Calculated properties

formula	space group	case	observed	method	remark	result
ZnAl3C3	R3m	neutral C vacancy (next to 3 Al and 3 Zn), 28-atom cell, from the pure elements	-	PET-OMAD-S (machine-learned potential)	-	defect formation energy -1.29 eV
C15 TiCo2	Fd-3m, cubic	neutral Ti-site vacancy, 24-atom supercell, Co-rich conditions	-	GGA-PBE	doubtful: it includes the strain energy of another functional's geometry	defect formation energy 1.85 eV
MoN	P6_3/mmc, hexagonal	neutral interstitial O atom, 32-atom simulation cell, -0.8% equibiaxial strain parallel to (0001)	-	optB88-vdW	-	DOS near EF (about ±0.4 eV) 0.402 states/eV per atom
MgCdZn2S4	P3m1	-	-	GGA-PBE	-	frequency of the lowest Γ-point optical mode (negative values denote imaginary frequencies) 43.04 cm-1
SnGe	P63mc	(10-10) surface, 3.7 Å film, hydrogen-capped	-	r²SCAN	-	ionisation energy 4.95 eV
KCo2SbAs	I4mm	-	-	GGA-PBEsol	-	calculated electronic band gap 0.00 eV
TaIrSi2	Pmn2_1, orthorhombic	(1 1 0) surface, 10.0 Å thick film	-	GGA-PBEsol	doubtful: it includes the strain energy of another functional's geometry	surface energy 1.33 J m-2
B2 PtAl	-	-	-	DFT-LDA	-	DOS near EF (about ±0.2 eV) 0.341 states/eV per atom
ZnHgSeTe	R3m, rhombohedral	(11-20) surface, 6.4 Å thick film	-	HSE	-	calculated minimum direct band gap 1.942 eV
MnP-type PtGe	Pnma	(100) surface, 8.7 Å film	-	GGA-PBE	-	workfunction 4.80 eV
β-LiAg	Pm-3m, cubic	(1 1 0) surface, 11.2 Å thick film	-	rSCAN	-	workfunction 3.67 eV
Mn3Co2Ni7	P2/m	-	-	GGA-PBEsol	-	DOS near EF (about ±0.4 eV) 1.288 states/eV per atom; spin polarization near EF 20.97 %; highest spin moment of any atom 2.728 μ_B
BaFe2Al9	P6/mmm, hexagonal	neutral Fe-site vacancy, 24 atoms per supercell, pure elements as reference	-	GGA-PBEsol	-	defect formation energy 1.53 eV
high-temperature tetragonal NbPO5	-	(1 0 0) surface, 6.5 Å thick film	-	GGA-PBEsol	-	surface energy 1.13 J m-2
sylvite (KCl)	-	(1 1 0) surface, 8.8 Å thick film	bulk KCl (rock salt, Fm-3m): band gap = 8.7 eV (mostly low-temperature values)	HSE06@PBE	-	calculated electronic band gap 5.62 eV
BN	-	sheet	-	GGA-PBEsol	-	ionisation energy 5.89 eV